Crystal  System  Method  Remark  Core-level Mo 3d5/2 binding energy (from the Fermi level, calibrated to one measured line) [eV]  Core-level Mo 3d5/2 binding-energy shift (relative to the substrate's own line) [eV]
clean Mo(110) surface  surface Mo atom (bonded to 10 Mo, and to 2 F of the adsorbate; level with the adsorbate-free surface's top heavy atom; one of 4 alike) beside reacted SF6 (split into S (on Mo) and 6 × F (on Mo)), areal coverage of 0.89 per square nanometer  PBEsol ΔSCF on r2SCAN+rVV10 geometries  its lab check passed, but had no case like this; other products may be lower  227.97  0.08